Within revTPSS, ordered Rb0.5Li0.5HBrCl (space group C2, #5) (uniaxially strained by +2.4% along [010], zero transverse strain) is found to have a computed band gap of 4.96 eV.
Within HSE06, Ga4In3N7 (space group R3m) is found to have a computed band gap of 1.29 eV.
Within LDA, PbCdSn2Se4 (space group P2) is found to have a computed band gap of 0.00 eV.
Within r2SCAN, BeHg3SeTe3 (space group Amm2, #38) (remark: doubtful: the gap is so narrow that the bands may be crossed or inverted) is found to have a computed band gap of 0.04 eV.
XeF4 (space group I4/m) was studied in DD-r2SCANH, where its computed band gap equals 7.90 eV.
Within DD-RSH-CAM, C4H12F4O2Te2Pb2 (space group P-1, #2) (4.5 GPa) is found to have a computed band gap of 5.38 eV.
Within HSE06, Co8BC3 (space group C2/m, #12) (ISPIN = 1) is found to have a computed band gap of 0.00 eV.
GeSi10C5 (space group P3m1, #156) (12 GPa) was studied in GFN1-xTB (tight binding), where its computed band gap equals 0.00 eV.
Ga5Sb3Se3 (space group Pmm2) was studied in B3PW91, where its computed band gap equals 1.08 eV.
VCrIr6 (space group P4/mmm, #123) was studied in WC, where its computed band gap equals 0.00 eV.
Within r2SCAN, LiNbRhIn (space group F-43m, #216) is found to have a computed band gap of 0.74 eV.
Within r2SCAN+rVV10, Zr4NiIrGe2Si2 (space group Cm) is found to have a computed band gap of 0.00 eV.